Simulation summary

We ran DFT-HSE06 on a fluorine–titanium defect pair (F_C–Ti_Si) in 4H-carborundum (4H, charge state 0, S = 1/2, hexagonal Si and quasi-cubic C sites, approximately Cs symmetry) and found that its net unpaired spin on all carbon atoms combined is 0.13 electrons, its net unpaired spin on all fluorine atoms combined is 0.06 electrons, its net unpaired spin on all silicon atoms combined is 0.26 electrons and its net unpaired spin on all titanium atoms combined is 0.55 electrons.